Ca$_2$Rh$_2$In$_7$Sn (Cm, no. 8), widely separated impurity pair by hybrid DFT (HSE06) -> density of states within about 0.4 eV of the Fermi level 0.204 states/eV per atom
V$_5$Al$_4$ (I4/mmm, no. 139), point defect Ta$_{V}$ (next to 6 Al and 6 V), sublattice concentration 1/15 by HISS -> density of states within about 0.4 eV of the Fermi level 0.352 states/eV per atom